Simulation summary

[LDA] ZrPtNi3Pd (R3m): density of electronic states g(E) within roughly 0.4 eV on either side of the Fermi level = 1.024 states/eV per atom
[HSE06] Mg2Rh5NiB2 (P4/mbm), neutral Ni vacancy, 40-atom cell: density of electronic states g(E) within roughly 0.4 eV on either side of the Fermi level = 0.290 states/eV per atom, spin polarisation near the Fermi level = -6.78 %, maximum local spin moment = 1.365 μB
[TASK] Ti₃Zr₂C₂N₃ (C2/m), substitutional hafnium impurity at the zirconium site, 25% Hf substitution: density of electronic states g(E) within roughly 0.4 eV on either side of the Fermi level = 0.298 states/eV per atom
[PBEsol] MoNi₁₄Ge (P4/mmm): density of electronic states g(E) within roughly 0.4 eV on either side of the Fermi level = 1.435 states/eV per atom, spin polarisation near the Fermi level = -25.45 %, maximum local spin moment = 0.558 μB
[LDA] NiAs-type AlAs (P63/mmc), Bi substituting for Al, 12.5% Bi: density of electronic states g(E) within roughly 0.4 eV on either side of the Fermi level = 0.251 states/eV per atom
[r2SCAN+SOC] YPdSn (P6̄2m), substitutional zirconium impurity at the yttrium site, 11.1% Zr substitution: density of electronic states g(E) within roughly 0.4 eV on either side of the Fermi level = 0.357 states/eV per atom
[HSE06] MnAl₅ (P2₁/m), neutral interstitial aluminum, 36-atom host supercell: density of electronic states g(E) within roughly 0.4 eV on either side of the Fermi level = 0.271 states/eV per atom
[HSE06] HfGaS (P4/nmm): density of electronic states g(E) within roughly 0.4 eV on either side of the Fermi level = 0.264 states/eV per atom